| compound | symmetry | system | method | remark | ΔE relative to the P2/m configuration [meV atom⁻¹] |
|---|---|---|---|---|---|
| TaNbO$_{5}$ | No. 8 | - | GGA-PBE | doubtful: it includes the strain energy of another functional's geometry | -0.463 |
| PbSnSSe | R3m | - | BLYP | doubtful: it includes the strain energy of another functional's geometry | -7.491 |
| SnSi$_{3}$O$_{8}$ | No. 12 | Cm-type ordering | r2SCAN meta-GGA | - | -8.484 |
| TaNbW$_{2}$ | No. 12 | C2/m site ordering, fraction of unlike pairs = 67% | revPBE | doubtful: it includes the strain energy of another functional's geometry | -6.794 |
| Pt2SSe3 | Pm | Pm order with 33% unlike pairs | rVV10 | doubtful: it includes the strain energy of another functional's geometry | 2.209 |